formula, space group, system, functional, result
monoclinic In4CuO7, C2/m, external pressure of 8 GPa, HSE12s, density of states within about 0.4 eV of the Fermi energy 0.046 states/eV per atom
monoclinic Hf6CN5, C2/m, -, r2SCAN meta-GGA, density of states within about 0.4 eV of the Fermi energy 0.256 states/eV per atom
Sr2Mg2SiGe, P21/m, -, r2SCAN meta-GGA, density of states within about 0.4 eV of the Fermi energy 0.081 states/eV per atom; relative energy E_rel (reference: P4mm ordering) -0.022 meV/atom
Mo2Pt2Se5Te3, Pm, on the lattice of Hf2Pt2Se5Te3, r²SCAN+rVV10, density of states within about 0.4 eV of the Fermi energy 0.570 states/eV per atom; spin polarization near E_F 10.33 %; max. atomic spin moment m_s 1.195 μ_B